Simulation summary

rock-salt TiC in Fm-3m | r2SCAN with spin–orbit coupling (remark: The undoped crystal's own electrons and holes change the coefficient by 10 μV/K or more up to 10²¹ per cm³ at 300 K, up to 10²¹ at 600 K and up to 10²¹ at 900 K, and the second set's often at heavier doping and lower temperature too. Those values, of which some even have their sign reversed, hang on the overlap, and on giving electrons and holes the same relaxation time. r2SCAN can close a real gap. HSE06 gives these bands no gap) | σ/τ (undoped, 300 K): 300 ×10¹⁸ per Ω m s | σ/τ (undoped, 600 K): 300 ×10¹⁸ per Ω m s | σ/τ (undoped, 900 K): 300 ×10¹⁸ per Ω m s
Ge2ON2 in Cmc21 | r²SCAN | mean on-site force constant Φ_ii of Ge: 517 N/m | mean on-site force constant Φ_ii of O: 287 N/m | mean on-site force constant Φ_ii of N: 390 N/m
Cs₂CuNbSe₄ in Fddd, calculated at 300 K | r2SCAN+rVV10 | lattice thermal conductivity κ_L of an individual 100 nm crystallite along the a axis: 1.4 W/mK | lattice thermal conductivity along the b axis within a single 100 nm grain: 0.49 W/mK | single-grain lattice thermal conductivity κ_l (c axis, 100 nm grain): 0.26 W/mK
C₁₆H₆O₈Pb₂ in C2/m, holes | r2SCAN with spin–orbit coupling | Seebeck coefficient (1e+18 cm⁻³ doping, 300 K): 608 μV K⁻¹ | Seebeck coefficient (1e+19 cm⁻³ doping, 300 K): 410 μV K⁻¹ | Seebeck coefficient (1e+20 cm⁻³ doping, 300 K): 212 μV K⁻¹ | Seebeck coefficient (1e+21 cm⁻³ doping, 300 K): 34 μV K⁻¹
CoO2 in C2/m, at 300 K | r2SCAN+U+rVV10 | lattice contribution to the thermal conductivity: 150 W/mK | isotopically pure κ_ph: 160 W/mK | lattice thermal conductivity κ_L for 100 nm grains: 69 W/mK | lattice thermal diffusivity: 55 mm²/s | C_V per unit volume: 2.81 MJ/(m³ K) | heat-capacity-weighted anharmonic linewidth (% of frequency): 0.30
Ca3In2P4 in Pnnm | r²SCAN | highest polar LO phonon frequency: 348 cm⁻¹
hexagonal ZnIn₂S₄ in P3̄m1, calculated at 300 K | r2SCAN+rVV10 | median heat-carrier speed in the least thermally conductive direction: 1.7 km/s | median lifetime of the phonons responsible for heat conduction along the hardest heat-flow direction: 52 ps
Sr₂VO₄Cl in Pbcm, calculated at 300 K | r²SCAN | median mean free path Λ of thermal energy carriers: 11 nm | median v_g of heat-carrying phonons: 2.2 km/s | median relaxation time of heat-carrying phonons: 4.8 ps
Sr₂AgAl₃ in Cm | r²SCAN | unscreened plasma energy ħω_pl: 3.5 eV | rms Fermi velocity √⟨v_F²⟩: 0.42 ×10⁶ m/s | ħω_ln: 14 meV | Allen–Dynes root-mean-square phonon frequency ω_2: 18 meV | EPC constant λ × second moment of the phonon energy ⟨ω²⟩: 180 meV² | median phonon energy weighted by α²F(ω)/ω: 14 meV
La₂TeS₂ in P3̄m1, calculated at 300 K | r2SCAN+rVV10 | third-order anharmonic force in classically sampled thermal configurations as a percent of the harmonic force: 19 | four-phonon percentage of the total scattering rate of heat-carrying phonons: 9 | wave-like tunneling share of κ_L in percent: 1
Cu₂SiS₃ in Cmc2₁ | r²SCAN | max. longitudinal piezo coefficient e: 0.11 C/m² | longitudinal piezoelectric d constant maximised over direction: 0.4 pC/N | maximum shear piezoelectric coefficient d: 1.5 pC/N | absolute value of the hydrostatic piezoelectric modulus d_h: 1.2 pC/N | longitudinal g_max: 4.6 mV m/N | maximum piezoelectric coupling k² for the thickness mode: 0.1 %
La4N2S3 in Pnnm | r²SCAN (remark: without LO-TO splitting) | highest-frequency Γ mode without LO–TO splitting: 514 cm⁻¹